Calculated properties

| compound | system | functional | remark | log10 of the Eyring rate per bond in s⁻¹ (80 °C, 1 mol/L of etchant) |
|---|---|---|---|---|
| the aqueous cleavage of the Si-Si bond of SiH2(SiH3)-SiH3 (a cluster model of silicon) by F⁻ | no further explicit waters, etchant at 1 mol/L, associative path | DLPNO-CCSD(T)/CBS//B3LYP-D4 plus ωB97M-V/SMD solvation | this method missed its lab check; the change with temperature is unreliable; rough, as its top isn't a saddle; with so few waters the barrier may be far off | 5.4 |